PET-OMat-S (machine-learned potential) predicts that monoclinic InGa4AlNAs5 (No. 8) has a B_0 of 65 GPa.

hybrid DFT (HSE06) gives Ta2CuAl (I4/mmm) a B_0 of 174 GPa.

DFT (PBEsol) gives trigonal YLaAl2Si2 (No. 164) a B_0 of 85 GPa.

PBEsol+D3(BJ) predicts that hexagonal RbCdP (No. 194) has a B_0 of 37 GPa.

DFT (PBEsol) predicts that K2VMnF6 (Fm-3m) has a B_0 of 74 GPa.

PET-OMat-S (machine-learned potential) predicts that orthorhombic CaMgAuAl (No. 36) has a B_0 of 54 GPa.

hybrid DFT (HSE06) predicts that orthorhombic ReTiB2 (No. 38) has a B_0 of 320 GPa.

HISS predicts that tetragonal NaLiHgSiSe4 (No. 82) has a B_0 of 37 GPa.

DFT (PBEsol) gives hexagonal Mg7In (No. 187) a B_0 of 39 GPa.

PET-OMat-S (machine-learned potential) gives tetragonal Zr8Co2FeNi (No. 89) a B_0 of 112 GPa.

PET-MAD-S 1.6 (machine-learned potential) gives tetragonal Ta2WMo (No. 99) a B_0 of 177 GPa.

HSE12s gives tetragonal TiNiAg (No. 107) a B_0 of 145 GPa.